First-principles data

1. Zr₂MoCu (P4/mmm), (110) face, 9.4 Å film: MGGAC WF 4.3 eV